Computed values

the hexagonal Ni1 Pr1 Zn1(20-21) surface [P-62m] (no spin) was studied in DFT (r2SCAN), where its surface energy equals 1.13 J/m2.

Y4CdS2 [Cmcm] was studied in DFT-PBEsol, where its mean surface energy of the equilibrium shape equals 1.022 J/m², its share of the equilibrium shape on its main form of face equals 51 %, its flatness of the equilibrium shape equals 1.04, its elongation of the equilibrium shape equals 1.09, its sphericity of the equilibrium shape equals 0.90 and its formation energy of a 5 nm particle equals -1.156 eV per atom.